crystal & space group & system & method & work function φ [eV] \\
\hline
Rh5Si3 & Pbam & (041) surface & DFT (PBEsol) & 5.01 \\